Computed values

| Compound | Space group | Case | Method | Principal component of A(¹⁴N) with the smallest absolute value [MHz] | ¹⁴N principal hyperfine coupling constant (middle by magnitude) [MHz] | Principal ¹⁴N hyperfine coupling constant of largest magnitude [MHz] | Core contribution to A_iso(¹⁴N) [MHz] |
|---|---|---|---|---|---|---|---|
| wurtzite AlN | P63mc | S on N's site next to Ti on Al's site, charge +1, spin 1/2, about Cs symmetry, nucleus: N with 3 Al at 1.86 to 1.88 Å and 1 Ti at 1.99 Å, 1.99 Å from the atom with the most spin, mean of 2 alike | HSE06 | 0.81 | -3.27 | -3.82 | -0.57 |